Calculated properties

We ran optB88-vdW on RbNa2TaSe4 [No. 121] and found that its E_f is -1.1 eV atom⁻¹.

We ran r2SCAN on AgCdCl3 [C2/m] and found that its mean clamped-ion dielectric constant is 3.531 and its directionally averaged long-wavelength refractive index is 1.879.

When VMnIrNi [No. 47] (-1% axial strain in the [100] direction) is calculated with optB88-vdW (remark: doubtful), the calculated VBM–CBM gap is 0.0 eV.

When ZrV3 [No. 225] is calculated with HSE06, the E_f is 0.3 eV atom⁻¹.

When ScAl4N5 [No. 119] is calculated with PET-OMat-S+D3(BJ) (machine-learned potential), the incompressibility is 184 GPa.

We ran optPBE-vdW on Ti2ZnSn [I-4m2] and found that its lowest ω_opt(Γ) (< 0 if imaginary) is 107.9 cm^-1.

We ran HSE06 on SrHfAu2 [No. 123] (remark: without LO-TO splitting) and found that its highest phonon wavenumber at q = 0 (without LO–TO splitting) is 133 cm^-1.

We ran PBEsol on KNaO [No. 129] and found that its lowest ω_opt(Γ) (< 0 if imaginary) is 78.57 cm^-1.